Calculated properties

Task: estimate the r²SCAN result for Al substituting for Ru at the coincidence interface of RuAl(110) with Si-terminated 3C-SiC(111) (one antisite atom per 1.64 nm², matched at 13:20 surface cells, rotated by 16.1°, SiC strained by 0.8% and -1.3%) (remark: not checked against measurements; an idealized interface, with no sites tried inside the SiC; the host has moments that may be an artifact).
Answer: antisite segregation energy to the free RuAl fracture surface relative to a substitutional site in bulk RuAl (negative if bound) -0.99 eV